GaF3(01-12) surface with one added formula unit of GaF3, reaction Ga(CH3)2* + F* → GaF(CH3)2(g) at the added Ga atom (originally bonded to 6 F), 2.01 nm^2 surface supercell
functional: rev-vdW-DF2//r2SCAN+rVV10
remark: not checked against measurements; a state may be metastable
desorption energy of the etch product: 2.29 eV